First-principles data

With HSE06+rVV10 on r2SCAN+rVV10 geometries, we obtain for single Sc atom on suspended single-layer 1T-HfSe2 with one V_Se in the top face (relaxed adsorption geometry, approach from above, periodic sheet of 47 atoms) (remark: the spin state depends on the k-mesh) a highest filled level relative to the vacuum (on the atom's side) of -4.55 eV and a lowest empty level relative to the vacuum (on the atom's side) of -4.26 eV.
Calculations on 1T-PtSe2 monolayer, free-standing, with adjacent upper-face and lower-face Se vacancies at minimum separation and one Sc atom (adsorbed state, 46-atom supercell of the sheet) with HSE06+rVV10 on r2SCAN+rVV10 geometries yield a highest filled level relative to the vacuum (on the atom's side) of -5.43 eV and a lowest empty level relative to the vacuum (on the atom's side) of -4.96 eV.
Calculations on single Re atom on suspended h-BN monolayer with a tetravacancy centred on one N whose 6 edge atoms are each terminated by one H (adsorbed state, 74-atom supercell of the sheet) with r2SCAN+rVV10 yield a highest filled level relative to the vacuum (on the atom's side) of -4.81 eV and a lowest empty level relative to the vacuum (on the atom's side) of -3.04 eV.